First-principles data

Q: What does DFT (PBE) give for a (11-20)-oriented trigonal Ga<sub>2</sub>CO surface in P3m1, no. 156 (5.0 Å film)?
A: The surface energy is 1.2 J/m2.

Task: estimate the DFT (PBEsol) result for a neutral vacant Y site in hexagonal YN (yttrium nitride) in P6<sub>3</sub>/mmc, no. 194 (48-atom cell) (remark: doubtful: the moment doesn't fit the electron count, so bands are partly filled on this k-mesh).
Answer: net spin moment of the cell 1.426 μB and largest spin moment on one atom 0.073 μB

Task: estimate the BLYP result for a (001)-oriented orthorhombic NiTiGe surface in Pnma, no. 62 (7.1 Å film) (remark: doubtful: it includes the strain energy of another functional's geometry).
Answer: surface energy 1.6 J/m2

Task: estimate the DFT (PBE) result for a neutral vacant Br site (4-fold site) in tetragonal Sc<sub>2</sub>PBr<sub>3</sub> in P4/mmm, no. 123 (24-atom cell) (remark: doubtful).
Answer: density of states within about 0.4 eV of the Fermi level 0.469 states/eV per atom

Q: What does DFT (PBEsol) give for a two-dimensional crystal of WMo<sub>3</sub>P<sub>4</sub>Br<sub>4</sub> (remark: doubtful)?
A: The electron affinity is 3.2 eV.

Task: estimate the DFT (PBEsol) result for triclinic BiPb<sub>2</sub>Sb<sub>3</sub>O<sub>6</sub>S<sub>6</sub> in P1, no. 1 (remark: doubtful).
Answer: hole mass (harmonic mean over directions) 1.145 m_e

Q: What does DFT (PBEsol) give for the (11-20) surface of Cd3Se2Te in P3m1 (4.4 Å film)?
A: The mean distance to the nearest neighbour is 2.600 Å, the distance between the film's outermost nuclei is 3.036 Å and the shortest distance between two atoms is 2.564 Å.

Q: What does DFT (PBE) give for cubic CsAlO<sub>2</sub> (cesium aluminate) in Fd-3m, no. 227?
A: The mean electronic relative permittivity is 3.227, the long-wavelength refractive index (mean over directions) is 1.796 and the birefringence (extraordinary less ordinary index) is 0.000.